Computed values

CH2CHCCH on Ru(10-15)
functional: rev-vdW-DF2
minimum bond length from adsorbed-species carbon to surface ruthenium: 2.10 Å
r_max(C–H), adsorbate-internal bonds: 1.11 Å
d_max(C-C) within the adsorbate: 1.45 Å

the reaction SiI2N(C(CH3)(NCH(CH3)2))(CH(CH3)2)* → SiIN(C(CH3)(NCH(CH3)2))(CH(CH3)2)* + I* on Si-terminated NiSi2(111)
functional: harmonic transition-state theory on optB88-vdW//rev-vdW-DF2
remark: the same calculation in rev-vdW-DF2 missed its lab check on barriers
log10(kf/s⁻¹) at 200 °C: 9.2
log10(kf/s⁻¹) at 300 °C: 9.8
log10(kf/s⁻¹) at 400 °C: 10.2
log₁₀(k_−1/s⁻¹), reverse step, per site with θ = 1 for each reacting adsorbate, T = 300 °C: 5.5